{"formula": "Pb3Zn2S5", "sg": "C2/m", "xc": "PET-OMAD-S (machine-learned potential)", "remark": "without LO-TO splitting", "highest zone-center phonon frequency [cm⁻¹]": 344}
{"formula": "Ca3MnCuO5", "sg": "Imm2", "xc": "MACE-MPA-0 (machine-learned potential)", "highest zone-centre vibration of the computed cell [cm⁻¹]": 581.7, "energy of mixing from Ca3Cu2O5 and Ca3Mn2O5 in the Immm structure [meV/atom]": -14.98}
{"formula": "CaAgZnSi2", "sg": "I-4m2", "xc": "HSEsol", "bulk modulus [GPa]": 85}
{"formula": "Si2CGe", "sg": "P-4m2", "xc": "r2SCAN+SOC", "remark": "doubtful: the gap is so narrow that the bands may be crossed or inverted", "calculated smallest direct gap [eV]": 0.040}
{"formula": "ordered Ga0.5Al0.5BN2", "sg": "Amm2", "case": "(001) biaxial strain, ε = -1.6%", "xc": "r2SCAN meta-GGA", "lowest optical phonon at the zone centre (negative if imaginary) [cm⁻¹]": 200.8, "mean lattice thermal conductivity at 300 K [W/(m K)]": 85.19, "mean lattice thermal conductivity at 300 K with a single isotope of each element [W/(m K)]": 91.41}
{"formula": "LiHfNO", "sg": "Pmmn", "xc": "MACE-MPA-0+D3(BJ) (machine-learned potential)", "remark": "doubtful: the cell is unstable against strain in DFT", "shear modulus (Hill average) [GPa]": 103.0, "Young's modulus (Hill average) [GPa]": 253.7, "Poisson's ratio (Hill average)": 0.231, "longitudinal speed of sound in a polycrystal [km/s]": 5.867, "transverse speed of sound in a polycrystal [km/s]": 3.470, "elastic Debye temperature [K]": 523.5}
{"formula": "Co3Al", "sg": "Fm-3m", "xc": "HSE06 hybrid DFT", "density of states within about 0.2 eV of the Fermi level [states/eV per atom]": 0.452, "spin polarisation near the Fermi level [%]": -48.39, "largest spin moment on one atom [μB]": 2.275}
{"formula": "ordered Mg0.5Cd0.5In2O4", "sg": "F-43m", "xc": "DFT (PBEsol)", "remark": "doubtful", "hole mass (harmonic mean over directions) [m_e]": 8.706}